When a C atom (in C5H7O2; bonded to 3 H and C; one of 2 alike) of reacted acetylacetone (enol) (split into C5H7O2 (on Mg) and H (on O)) on bare MgO(100) (coverage 0.71 per nm²) is calculated with r²SCAN ΔSCF on r²SCAN+rVV10 geometries (remark: not checked against measurements; other products may be lower), the C 1s core-level shift relative to C bonded to 3 H and C in gas-phase Hacac, averaged over 2 such atoms is -1.52 eV, the initial-state part of the C 1s shift (relative to C bonded to 3 H and C in gaseous Hacac, a mean over 2 such atoms) is -0.62 eV and the final-state (screening) part of the C 1s shift (relative to C bonded to 3 H and C in gaseous Hacac, a mean over 2 such atoms) is -0.90 eV. We ran rev-vdW-DF2 on the band of the O-H stretch of weakly hydrogen-bonded OH bonded to Si (the higher in wavenumber of 2 such; 3 modes per cell) at the reacting site before the step O-H* + Hf(OMe)4 → O-Hf(OMe)3* + MeOH on α-cristobalite SiO2(101) with 4.9 single silanols per nm² (1.6 nm² cell) and found that its bond length averaged over the stretching bonds is 0.976 Å. We ran HSE06 (partly with r²SCAN force constants) + T-matrix and Boltzmann transport on a substitutional molybdenum impurity at the boron site in zinc-blende boron arsenide (1 × 10²⁰ cm⁻³ neutral defects, each with 1 unpaired spin) (remark: the same calculation in r2SCAN missed its lab check; leaves out scattering by the defect's spin or reorientation; rough, as its electronic state depends on the k-points) and found that its average inverse relaxation time for phonon-defect scattering at 1.5 THz (force-constant change ΔK only) is 0.59 ns⁻¹, its average inverse relaxation time for phonon-defect scattering at 2 THz (force-constant change ΔK only) is 2.0 ns⁻¹, its average inverse relaxation time for phonon-defect scattering at 3 THz (force-constant change ΔK only) is 18 ns⁻¹, its average inverse relaxation time for phonon-defect scattering at 4 THz (force-constant change ΔK only) is 160 ns⁻¹, its average inverse relaxation time for phonon-defect scattering at 6 THz (force-constant change ΔK only) is 78 ns⁻¹ and its average inverse relaxation time for phonon-defect scattering at 8 THz (force-constant change ΔK only) is 41 ns⁻¹. When the B-O bond-breaking reaction of water with the borosilicate glass model B(OH)F-OSi(OH)3 in aqueous solution (aided by H3PO4) (associative attack at 1 molar etchant, with 3 more water molecules included explicitly) is calculated with r²SCAN-D4/SMD//B3LYP-D4 (remark: this method missed its lab check), the Gibbs energy ΔG of transition state 3 (hydrogen transfer step) with respect to infinitely separated reactants at 25 °C is 18.6 kJ/mol and the Gibbs free energy of the third intermediate (adduct) relative to the separated reactants at 25 °C is 13.0 kJ/mol. We ran r²SCAN on vacancy-mediated iron diffusion in titanium silicocarbide (P6_3/mmc) (substitutional on the Si site, paired with V_Si) and found that its iron Bader net charge in the minimum-energy state is -0.56 e, its m_Fe, lowest-energy state is 2.63 Bohr magnetons, its defect relaxation volume in the ground state is 2.6 Å3, its minimum Fe-Ti distance in the ground state is 2.73 Å and its minimum Fe-Si distance in the ground state is 2.78 Å. We ran r²SCAN ΔSCF on r²SCAN+rVV10 geometries on a surface O atom (bonded to 3 Zr, and to Zr of the adsorbate; 0.9 Å below the adsorbate-free surface's top heavy atom) beside the adsorbed product of the step O-Zr(C5H5)(NMe2)2* → O-Zr(C5H5)(NMeCH2)* + HNMe2 (earlier: ZrCp(NMe2)3 binds at O-H and loses NMe2 as HNMe2) on hydroxylated monoclinic ZrO2 (-111) facet with 4.5 μ-OH groups per nm² (adsorbed at a surface density of 0.75 × 10¹⁴ per cm²) (remark: its lab check passed, but had no case like this; the product may have lower forms) and found that its O 1s BE (vs. E_vac of the adsorbate-free surface, one-point calibration to experiment) is 534.69 eV, its O 1s binding energy shift relative to the substrate peak is 0.03 eV, its O 1s CLS in the initial-state approximation, relative to the substrate peak is 0.11 eV and its final-state term of ΔEB(O 1s) relative to the substrate peak is -0.08 eV. When Mg on C's site next to S on C's site in C (Fd-3m) (in its lowest form at each charge) is calculated with HSE, the (+1/0) charge transition level above the VBM at -1.5% hydrostatic volume change is 1.078 eV, the (+1/0) charge transition level above the VBM at +1.5% hydrostatic volume change is 1.010 eV, the ε(+1/0) − E_VBM at -2% (001) biaxial strain, lowest-energy orientation is 0.995 eV, the ε(+1/0) − E_VBM at +2% (001) biaxial strain, lowest-energy orientation is 0.773 eV, the defect level E(+1/0) − Ev in the most stable orientation, uniaxially stressed along [110] to -1% strain is 1.041 eV and the defect level E(+1/0) − Ev in the most stable orientation, uniaxially stressed along [110] to +1% strain is 0.984 eV. When the reaction P-O + H2S → P-SH + H-O of one molecule with one P-O bond in P-doped amorphous SiO2 (PSG) with eight Si atoms for every P atom (simulation cell Si32P4O74) (P–O scission at a site chosen as representative, 1.56 Å bond, target P bound to 4 O, leaving-group O shared by 1 P and 1 Si with a bridging angle of 153°) is calculated with rev-vdW-DF2 on r²SCAN+rVV10 geometries (remark: the same calculation in r2SCAN+rVV10 missed its lab check on reaction energies; the glass is a bond-switching model), the reaction energy relative to the gas-phase molecule and the pristine glass (negative = exothermic) is 0.72 eV.